Calculated properties

Within G0W0 from r2SCAN, La3AsS3 (space group C2) (start: r²SCAN) is found to have a smallest vertical gap minus band gap by single-shot GW on r2SCAN orbitals of 0.05 eV.